DFT results

formula & system & method & remark & average ICOHP per intact O–La backbond prior to modification, for raised surface O coordinated to 1 added H [eV] & ⟨ICOHP⟩ of intact O–La back bonds after modification (lifted surface O carrying 1 added H) [eV] \\
\hline
HBr/hexagonal La₂O₃(0001) at 7.5 HBr nm⁻², from the clean surface & 1.20 nm² cell & r2SCAN+rVV10 & a rebuilt layer, which a real surface needn't reach; from a provisional projection & -4.56 & -2.84 \\